Computed values

A surface Ga atom (bonded to 4 O, and to N of the adsorbate; 1.0 Å below the adsorbate-free surface's top heavy atom) beside the adsorbed product of the step O-H* + Hf(NMe2)4 → O-Hf(NMe2)3* + HNMe2 on amorphous InGaZnO4 with a surface OH density of 6.9 nm⁻² (coverage = 0.86/nm2) was studied in r²SCAN ΔSCF on r²SCAN+rVV10 geometries (remark: its lab check passed, but had no case like this; one small patch, and a learned potential made the glass; the surface is metastable, as it has a lower form; its calibration, in a metal, may not carry over; the product may have lower forms), where its Ga 2p3/2 binding energy (referenced to the vacuum level of the adsorbate-free surface, calibrated to one measured line) equals 1121.86 eV.